formula & system & functional & result \\
\hline
the first intermediate in the aqueous cleavage of the Si-N bond of Si(CH3)(NH2)2-NHSiH3 (a cluster model of SiCN) by water (helped by H3PO4) & 3 further explicit waters, etchant at 1 mol/L, associative path; at this point: adduct & ωB97M-V/SMD//B3LYP-D4 & Si–N(leaving group) Wiberg bond index 0.75; intrinsic atomic orbital (IAO) charge on the Si center 1.64 e; IAO charge on the leaving N -1.15 e; Si–O Wiberg index for the newly created bond 0.38 \\
first transition state in the aqueous cleavage of the Si-N bond of Si(OSiH3)3-NHSiH3 (a cluster model of silicon oxynitride) by H3PO4 & 3 further explicit waters, etchant at 1 mol/L, associative path; at this point: Si-O forms & ωB97M-V/SMD//B3LYP-D4 & Si–N(leaving group) Wiberg bond index 0.57; intrinsic atomic orbital (IAO) charge on the Si center 1.87 e; IAO charge on the leaving N -0.95 e; forming-bond Si–O Wiberg index 0.23 \\